transition-state theory on optB88-vdW//r²SCAN+rVV10 (no better than guessing on published processes) gives the initial uptake of HfCl4 after the inhibitor acetylacetone (enol) (100 Pa; a full layer wherever it stays) on Pt(111) (clean) vs. a-SiO₂ (4.1 OH nm⁻²) (precursor supplied at 10 Pa) (remark: r2SCAN+rVV10 missed its lab check on sticking probabilities; first steps on ideal surfaces, not a film's selectivity; one patch of a glass that a learned potential made; the slab has a lower form; this approach missed its lab check on selectivity) a log10 of the uptake rate ratio of Pt(111) to SiO₂ at 150 °C of -0.6, a log10 of the uptake rate ratio of Pt(111) to SiO₂ at 250 °C of -1.2 and a log10 of the uptake rate ratio of Pt(111) to SiO₂ at 350 °C of -1.6.